Simulation summary

compound	space group	method	bulk modulus [GPa]
Fe6Co4PtNi	P4mm, No. 99	PBEsol	216